DFT results

formula & case & functional & calculated width of the largest electronic gap close to E$_{F}$ [eV] & calculated E$_{LUMO}$ − E$_{HOMO}$ [eV] \\
\hline
F$_{2}$OPt & 2D sheet & N12-SX & 2.599 & 2.599 \\